DFT results

Q: What does r²SCAN give for a P substitutional on S (site 3 of 3) in wurtzite-stannite CZTS (1 of 16 replaced)?
A: The unit cell dimension a is 7.612 Å, the b-axis length is 6.609 Å, the lattice constant c is 6.317 Å, the mean dopant-site bond length (CN = 4) is 2.300 Å and the relative change in volume per atom is 0.177 %.

Task: estimate the GGA-PBEsol result for In6TiGa11Sb18 in P1, triclinic (remark: doubtful: the moment doesn't fit the electron count, so bands are partly filled on this k-mesh).
Answer: calculated E_LUMO − E_HOMO 0.000 eV

Task: estimate the HSE03 result for a Se substitutional on Te (3-fold site) in hexagonal Sb2Te in P-3m1, trigonal (with 8.33% selenium) (remark: doubtful).
Answer: electronic DOS in a window of about ±0.4 eV centered on the Fermi energy 0.118 states/eV per atom

Q: What does r²SCAN+rVV10 give for an In substitutional on Sn (site 1 of 2) in TiSn2PtSe8 in P3m1, trigonal (1 of 6 replaced) (remark: doubtful)?
A: The total spin magnetic moment of the cell is 0.085 Bohr magnetons and the largest local spin magnetic moment μ_spin is 0.032 Bohr magnetons.

Task: estimate the GGA-PBEsol result for ScAuIn in P-6m2.
Answer: wavenumber of the lowest-lying optical phonon at the Brillouin zone centre (negative if imaginary) 58.08 cm-1

Q: What does r²SCAN give for a (100)-oriented Cd2ZnTe3 surface in C2, monoclinic (slab thickness = 6.7 Å)?
A: The electron affinity is 3.5 eV.

Q: What does OFR2 give for a (110)-oriented AuAgIn surface in I4mm, tetragonal (slab thickness = 11.2 Å)?
A: The electronic DOS in a window of about ±0.2 eV centered on the Fermi energy is 0.250 states/eV per atom.

Task: estimate the WC result for a N substitutional on O (3-fold site) in BaHfV2O8 in P-3m1, trigonal (with 12.5% nitrogen).
Answer: total spin magnetic moment of the cell 1 Bohr magnetons and largest local spin magnetic moment μ_spin 0.473 Bohr magnetons

Q: What does GGA-PBEsol give for a neutral Sn-site vacancy in FeCoSn4 in I422, tetragonal (relative to the pure elements, supercell of 24 atoms)?
A: The defect formation energy is 1.6 eV.

Task: estimate the PET-MAD-S 1.6 (machine-learned potential) result for an Al substitutional on Zn in Sr4Zn in Pm-3m, cubic (1 of 8 replaced).
Answer: ΔE_sub 0.4 eV

Q: What does HSE give for a (100)-oriented CsNaSb surface in I4/mmm, tetragonal (slab thickness = 5.5 Å) (remark: doubtful: this k-mesh is coarse for a metal)?
A: The ionization potential (IP) is 1.6 eV.

Task: estimate the HSE result for In2HgTe2 in P-1, triclinic.
Answer: electronic DOS in a window of about ±0.4 eV centered on the Fermi energy 0.306 states/eV per atom